## hexagonal CuGeTm [P63mc, #186]
SevenNet-l3i5 (machine-learned potential) results
bulk modulus B: 95 GPa

## InGaP2 [P3m1]
DFT (LDA) results
theoretical band gap Eg: 0.5 eV
experimental value: Ga0.5In0.5P (alloy, F-43m): band gap = 1.9 eV (298 K, direct, random alloy (disordered Ga/In))

## high-pressure clinoenstatite (MgSiO3) [C2/c], -1% biaxial strain in the (100) plane
revTPSS results
theoretical Eg (direct): 5.085 eV
experimental value: unstrained MgSiO3 (enstatite, Pbca): band gap = 8.8 eV (300 K, normal-incidence specular reflectance)

## SrMgAg5 [I-4m2], -0.5% biaxial strain in the (001) plane
r2SCAN+SOC results
DOS near EF (about ±0.2 eV): 0.372 states/eV per atom